First-principles data

TASK gives a regular Si-Si bond with added H and OH near the interface of SiO2 on Si(001) (model 3) (depth in Si = 1.6 Å, relative to interface 1) (remark: one site in one model; a metastable level in HSE06; a lower structure may be missing; its rebonding leaves an atom further out short of a bond; its depth differs with its charge; the same calculation in HSE06 missed its lab check) a transition level above valence band of Si (+2/+1) of 0.15 eV.

TASK predicts that a V_Si–H complex near the interface of Si₃N₄ on Si(001) (depth in Si = 3.8 Å, relative to interface 1) (remark: one site in one model; one charge is only metastable; the passivant doesn't stay bonded at the defect; includes a wider rearrangement of the stack; its rebonding leaves an atom further out short of a bond; the same calculation in HSE06 missed its lab check) has a transition level above valence band of Si (+3/+2) of -0.65 eV and a transition level above valence band of Si (+2/+1) of -0.71 eV.